| crystal | symmetry | case | method | volume [Å³ per atom] |
|---|---|---|---|---|
| Ti3Ir3GeSi2 | P-6, #174 | (0001) in-plane biaxial strain of -2% | DFT-PBEsol | 14 |